compound & space group & system & method & remark & substitution energy [eV] \\
\hline
pyrochlore Ca$_{2}$Ta$_{2}$O$_{7}$ & - & C substituting for O (next to 4 Ca), substituted fraction x = 1/28 & hybrid DFT (HSE06) & - & 9.19 \\
indium aluminum phosphide In$_{3}$Al$_{5}$P$_{8}$ & R3m, rhombohedral & Sb substituting for P (site 1 of 8), substituted fraction x = 1/24 & DFT (r2SCAN) & - & 1.30 \\
ScPt$_{6}$Zn intermetallic & P4/mmm, tetragonal & Ga substituting for Zn, substituted fraction x = 1/4 & hybrid DFT (HSE06) & - & -0.63 \\
silver copper iodide AgCu$_{2}$I$_{4}$ & P$\bar{4}$2m, tetragonal & Cd substituting for Cu, substituted fraction x = 1/8 & DFT (r2SCAN) & - & -1.44 \\
indium aluminum arsenide InAl$_{5}$As$_{6}$ & C2, monoclinic & Cd substituting for In, substituted fraction x = 1/4 & DFT-PBEsol & doubtful & 0.92 \\
magnesium vanadium iodide Mg$_{2}$VI$_{6}$ & P$\bar{1}$, triclinic & Cl substituting for I (next to 3 Mg), substituted fraction x = 1/24 & r2SCAN+D3(BJ)-ATM & - & -0.93 \\
As$_{4}$Se$_{3}$ & R$\bar{3}$m, rhombohedral & Pb substituting for As (3-fold site), substituted fraction x = 1/28 & r2SCAN+D3(BJ) & doubtful: it includes the strain energy of another functional's geometry & 0.02 \\
Ti$_{5}$Co$_{4}$Pd intermetallic & P4/mmm, tetragonal & Zn substituting for Co (13-fold site), substituted fraction x = 1/16 & PET-OMat-S (machine-learned potential) & - & 0.61 \\
Cu3AsSe4 & I-42m & Rh substituting for Cu (site 1 of 2), 1 in 12 & DFT-PBEsol & - & 0.49 \\
yttrium scandium nitride Y$_{5}$ScN$_{6}$ & C2/m, monoclinic & In substituting for Y (site 3 of 3), substituted fraction x = 1/15 & DFT-PBEsol & - & 4.07 \\
GdPdCd intermetallic & P31m, trigonal & Pt substituting for Pd (next to 6 Cd and 3 Gd), substituted fraction x = 1/9 & DFT (r2SCAN) & doubtful: it includes the strain energy of another functional's geometry & -0.48 \\
orthorhombic CuGeO$_{3}$ & - & Pb substituting for Ge, substituted fraction x = 1/8 & N12 & not the ground state; doubtful: it includes the strain energy of another functional's geometry & 3.37 \\
LaFeAl4 & Pmma & Cd substituting for Al (next to 6 Al, 2 Fe and 4 La), 1 in 16 & DFT-PBEsol & - & 0.72 \\
CoPdNi$_{2}$ intermetallic & P$\bar{6}$m2, hexagonal & Cu substituting for Pd, substituted fraction x = 1/9 & DFT-PBEsol & - & -0.27 \\
W$_{2}$SeTe$_{3}$ & P$\bar{3}$m1, trigonal & P substituting for Se, substituted fraction x = 1/8 & DFT (r2SCAN) & doubtful: it includes the strain energy of another functional's geometry & 1.11 \\
Hg3Zn2Te5 & F222 & I substituting for Te (site 2 of 3), 1 in 15 & BEEF-vdW & doubtful: it includes the strain energy of another functional's geometry & 0.01 \\
bcc V & - & substitutional Na atom, substituted fraction x = 1/32 & TM & doubtful: it includes the strain energy of another functional's geometry & 4.00 \\
manganese nitride MnN & I4/mmm, tetragonal & B substituting for N, substituted fraction x = 1/16 & optB88-vdW & doubtful: it includes the strain energy of another functional's geometry & 1.48 \\
MgNi$_{3}$ intermetallic & C2/m, monoclinic & Cd substituting for Mg (20-fold site), substituted fraction x = 1/9 & SevenNet-l3i5 (machine-learned potential) & - & 0.77 \\
TiMoMn$_{4}$ intermetallic & F$\bar{4}$3m, cubic & Fe substituting for Mn, substituted fraction x = 1/16 & PET-OMat-S (machine-learned potential) & - & 0.14 \\
Sn$_{5}$Ge$_{6}$Si$_{5}$ & P1, triclinic & Al substituting for Ge (site 5 of 6), substituted fraction x = 1/12 & r2SCAN+SOC & doubtful: it includes the strain energy of another functional's geometry & 0.02 \\
cesium potassium rhodium fluoride Cs$_{2}$KRhF$_{6}$ & Fm$\bar{3}$m, cubic & Rb substituting for K, substituted fraction x = 1/4 & DFT-PBEsol & - & 0.28 \\
SrLa5In4 & P4/mmm & Cd substituting for In (site 2 of 2), 1 in 16 & AM05 & doubtful: it includes the strain energy of another functional's geometry & 0.36 \\
zirconium telluride ZrTe & P$\bar{6}$m2, hexagonal & Ca substituting for Zr, substituted fraction x = 1/18 & BLYP & doubtful: it includes the strain energy of another functional's geometry & -0.77 \\